Computed values

Crystal, Space group, Case, Theory, Remark, Result
rock-salt lutetium bismuthide, "Fm-3m, #225", -, RPBE + Boltzmann transport with electron-phonon scattering, "the same calculation in r2SCAN missed its lab check on Hall coefficients for a constant mean free path; without dispersion, so weakly bound layers or chains may lie too far apart", ordinary weak-field Hall coefficient at 295 K (negative if electron-like) 20.7 ×10⁻¹⁰ m³/C; phonon-limited Hall mobility at 295 K 74 cm²/(V s)
W2CoB2, Immm, "r2SCAN structure, axes a < b < c", r2SCAN+SOC + Boltzmann transport with a constant relaxation time, the same calculation in r2SCAN missed its lab check on Hall coefficients for a constant mean free path; the mean Hall coefficient's sign depends on the scattering that is assumed, ordinary weak-field Hall coefficient at 295 K (negative if electron-like) (field along a) 0.652 ×10⁻¹⁰ m³/C; ordinary weak-field Hall coefficient at 295 K (negative if electron-like) (field along b) -2.71 ×10⁻¹⁰ m³/C; ordinary weak-field Hall coefficient at 295 K (negative if electron-like) (field along c) 0.481 ×10⁻¹⁰ m³/C; ordinary weak-field Hall coefficient at 295 K (negative if electron-like) (averaged over directions) -0.524 ×10⁻¹⁰ m³/C
indium triphosphide, "R-3m, #166", geometry optimized at the r²SCAN level, LAK + Boltzmann transport with a constant mean free path, "the same calculation in r2SCAN missed its lab check; its Fermi surface is small, so slight doping could change this greatly; the mean Hall coefficient's sign depends on the scattering that is assumed", ordinary weak-field Hall coefficient at 295 K (negative if electron-like) (field along a) 18.6 ×10⁻¹⁰ m³/C; ordinary weak-field Hall coefficient at 295 K (negative if electron-like) (field along c) -8.07 ×10⁻¹⁰ m³/C; ordinary weak-field Hall coefficient at 295 K (negative if electron-like) (averaged over directions) 9.71 ×10⁻¹⁰ m³/C
InZr2C MAX phase, -, geometry optimized at the r²SCAN level, r2SCAN+SOC + Boltzmann transport with a constant mean free path, the same calculation in r2SCAN missed its lab check; the mean Hall coefficient's sign depends on the scattering that is assumed; so anisotropic that a polycrystal's value can lie far from the mean, ordinary weak-field Hall coefficient at 295 K (negative if electron-like) (field along a) -0.442 ×10⁻¹⁰ m³/C; ordinary weak-field Hall coefficient at 295 K (negative if electron-like) (field along c) 4.29 ×10⁻¹⁰ m³/C; ordinary weak-field Hall coefficient at 295 K (negative if electron-like) (averaged over directions) 1.14 ×10⁻¹⁰ m³/C
TaCoSi, Pnma, "r2SCAN structure, axes b < a < c", r2SCAN+SOC + Boltzmann transport with a constant relaxation time, the same calculation in r2SCAN missed its lab check on Hall coefficients for a constant mean free path; the mean Hall coefficient's sign depends on the scattering that is assumed, ordinary weak-field Hall coefficient at 295 K (negative if electron-like) (field along a) -36.1 ×10⁻¹⁰ m³/C; ordinary weak-field Hall coefficient at 295 K (negative if electron-like) (field along b) 1.81 ×10⁻¹⁰ m³/C; ordinary weak-field Hall coefficient at 295 K (negative if electron-like) (field along c) -9.05 ×10⁻¹⁰ m³/C; ordinary weak-field Hall coefficient at 295 K (negative if electron-like) (averaged over directions) -14.5 ×10⁻¹⁰ m³/C
Y5Ge3C, "P63/mcm, #193", geometry optimized at the r²SCAN level, LAK + Boltzmann transport with a constant relaxation time, the same calculation in r2SCAN missed its lab check on Hall coefficients for a constant mean free path; so anisotropic that a polycrystal's value can lie far from the mean, ordinary weak-field Hall coefficient at 295 K (negative if electron-like) (field along a) 7.90 ×10⁻¹⁰ m³/C; ordinary weak-field Hall coefficient at 295 K (negative if electron-like) (field along c) -51.1 ×10⁻¹⁰ m³/C; ordinary weak-field Hall coefficient at 295 K (negative if electron-like) (averaged over directions) -11.8 ×10⁻¹⁰ m³/C
thallium monosulfide, "R-3m, #166", -, RPBE + Boltzmann transport with electron-phonon scattering, "the same calculation in r2SCAN missed its lab check on Hall coefficients for a constant mean free path; without dispersion, so weakly bound layers or chains may lie too far apart; it has a gap, or nearly one, in some functional, so may be no metal; so anisotropic that a polycrystal's value can lie far from the mean; may not be converged", ordinary weak-field Hall coefficient at 295 K (negative if electron-like) (field along a) -718 ×10⁻¹⁰ m³/C; ordinary weak-field Hall coefficient at 295 K (negative if electron-like) (field along c) -1010 ×10⁻¹⁰ m³/C; ordinary weak-field Hall coefficient at 295 K (negative if electron-like) (averaged over directions) -814 ×10⁻¹⁰ m³/C; phonon-limited Hall mobility at 295 K (from the means over directions) 180 cm²/(V s)
face-centered cubic metallic lead, -, geometry optimized at the r²SCAN level, PBEsol + Boltzmann transport with a constant mean free path, the same calculation in r2SCAN missed its lab check; the mean Hall coefficient's sign depends on the scattering that is assumed, ordinary weak-field Hall coefficient at 295 K (negative if electron-like) -0.317 ×10⁻¹⁰ m³/C